| Crystal | Symmetry | Case | Method | Result |
|---|---|---|---|---|
| Y₂AlGaW₂O₁₂ | P3̄, no. 147 | - | PET-OMAD-S (machine-learned potential) | volume 11.2 Å^3/atom |
| Fe₂Co | Fd3̄m, no. 227 | - | EAM (force field) | wavenumber of the lowest-lying optical phonon at the Brillouin zone centre (negative if imaginary) -68.28 cm-1 |
| Al₄NAs₃ | Amm2, no. 38 | +1% biaxial strain in the (001) plane | r2SCAN | cell parameter a 3.821 angstrom; b 7.680 angstrom; c-axis lattice parameter 10.54 angstrom; D_calc 3.721 g/cm^3; average nearest-neighbour interatomic distance 2.194 angstrom; shortest N nearest-neighbour distance 1.973 angstrom |
| CsRbHOBr | P1, no. 1 | on the lattice of CsRbHOCl | PBEsol | average nearest-neighbour interatomic distance 2.022 angstrom; average Br-site bond length (first coordination sphere) 2.580 angstrom |